- diffusion of the pair of substitutional Ge and a vacancy on Ni sites along the Σ5 (310)[001] symmetric tilt grain boundary in CsCl-type NiAl: r2SCAN (remark: not checked against measurements) ΔE_seg (reference: same defect in bulk NiAl, negative = segregation favored) -1.94 eV